First-principles data

Q: What does r²SCAN+rVV10 give for C13H16ClN3O2S (P-1)?
A: The field gradient Vzz (S) is 21.6 ×10²¹ V/m², the field gradient's asymmetry (S) is 0.46, the quadrupole coupling size (S) is 36.3 MHz, the highest NQR line (S) is 18.8 MHz, the field gradient Vzz (Cl) is 34.4 ×10²¹ V/m² and the field gradient's asymmetry (Cl) is 0.08.

Q: What does DFT-r2SCAN give for Ga4AgPt3Ba2 (P-4m2)?
A: The field gradient Vzz (Ba) is -1.84 ×10²¹ V/m², the field gradient's asymmetry (Ba) is 0.68, the quadrupole coupling size (Ba) is 10.5 MHz, the highest NQR line (Ba) is 5.65 MHz, the field gradient Vzz (Ag) is 10.8 ×10²¹ V/m² and the field gradient's asymmetry (Ag) is 0.00.

Task: estimate the r²SCAN+rVV10 result for Pa2TlK3Se6 (C2/m).
Answer: field gradient Vzz (Tl) 10.4 ×10²¹ V/m² and field gradient's asymmetry (Tl) 0.43

Q: What does DFT-r2SCAN give for CuFe3Zr2 (P6_3/mmc)?
A: The field gradient Vzz (Cu) is -1.24 ×10²¹ V/m², the field gradient's asymmetry (Cu) is 0.00, the quadrupole coupling size (Cu) is 6.60 MHz and the highest NQR line (Cu) is 3.30 MHz.

Q: What does r²SCAN+U give for FeCuLuBaO5 (P4mm)?
A: The field gradient Vzz (Ba) is 10.6 ×10²¹ V/m², the field gradient's asymmetry (Ba) is 0.00, the quadrupole coupling size (Ba) is 60.5 MHz, the highest NQR line (Ba) is 30.3 MHz, the field gradient Vzz (Lu) is -1.16 ×10²¹ V/m² and the field gradient's asymmetry (Lu) is 0.00.

Q: What does DFT-r2SCAN give for AgCu2Pd6 (P-6m2)?
A: The field gradient Vzz (Cu) is -1.02 ×10²¹ V/m², the field gradient's asymmetry (Cu) is 0.00, the quadrupole coupling size (Cu) is 5.45 MHz, the highest NQR line (Cu) is 2.72 MHz, the field gradient Vzz (Ag) is -1.81 ×10²¹ V/m² and the field gradient's asymmetry (Ag) is 0.00.

Q: What does DFT-r2SCAN give for CuPdHf4P2 (Pm)?
A: The field gradient Vzz (Cu) is -3.37 ×10²¹ V/m², the field gradient's asymmetry (Cu) is 0.87, the quadrupole coupling size (Cu) is 17.9 MHz and the highest NQR line (Cu) is 10.0 MHz.

Task: estimate the r²SCAN+rVV10 result for LiZn2GaCl6 (C2/c).
Answer: field gradient Vzz (Li) -0.089 ×10²¹ V/m², field gradient's asymmetry (Li) 0.01, quadrupole coupling size (Li) 0.086 MHz, highest NQR line (Li) 0.043 MHz, field gradient Vzz (Zn) -1.89 ×10²¹ V/m² and field gradient's asymmetry (Zn) 0.99